Computed values

Sc2Co3Ga [P63/mmc], temperature: 1600; PET-OMat; difference between the largest and the smallest expansion along the cell's axes, from 300 K to 1600 K, in dynamics under a universal potential: 6.0 10⁻⁶/K
Ti2AlC MAX phase (10-10); r2SCAN; work function: 4.06 eV
Ag3Pt3O8 [P41212]; r2SCAN; density: 9.30 g/cm³; energy above competing phases: 16 meV/atom; cohesive energy: 3.89 eV/atom
CaSnTe2 [R-3m]; G0W0 with spin-orbit coupling; theoretical band gap: 1.49 eV
Sc4Zr2Ti3Al19 [Pmmm]; r2SCAN; density: 3.53 g/cm³; energy above competing phases: 57 meV/atom; cohesive energy: 4.39 eV/atom; states at Fermi level: 0.43 per eV per atom
Sc2GaHfSe6 [C2/m]; r²SCAN+rVV10; formation energy: -1.50 eV/atom
MgZnSnO4 [P4122]; HSE06; formation energy: -1.99 eV/atom
Ag2Cd2P3S9 [C2/m]; HSE06; volume: 24.4 Å³/atom
Er2Pt9Ga3 [I4/mmm]; r2SCAN; shear modulus: 70 GPa; Young's modulus: 188 GPa
lanthanum vanadate (LaVO4) [I41/a]; r²SCAN+U; shear modulus: 48 GPa; Young's modulus: 129 GPa
Co2Rh [C2/m], H in an interstitial position; r2SCAN; binding energy of one added H atom: -0.22 eV; volume that one added H atom takes up: 2.0 Å³; change of the cell's net moment with one H atom added: -0.44 μB; net moment lost on adding one H atom: 0.44 μB
Pd4Au2Hg2Sb (130) [Cmmm]; r2SCAN; work function: 4.54 eV
NaGdCd10O8S4 [P1]; HSE06; theoretical band gap: 1.61 eV
BaCa7Cu8N8 [I-4m2]; HSE06; theoretical band gap with spin-orbit coupling: 1.14 eV
Pr7SBr12 [R-3]; r²SCAN+rVV10; shear modulus: 15 GPa; Young's modulus: 39 GPa
Zr2Si2TeSe [P4mm]; r2SCAN; volume: 21.1 Å³/atom